tetragonal ordered Mg0.8Zn0.2O (#87) / HSE06 / calculated bandgap 5.2 eV
hexagonal CsAs4O6Cl (#191) / HSE06 / calculated bandgap 4.6 eV
orthorhombic TaO2Cl (#63) / r2SCAN+rVV10 / calculated bandgap 2.7 eV
fluorite-type UN2 / r2SCAN+rVV10 / calculated bandgap 0.8 eV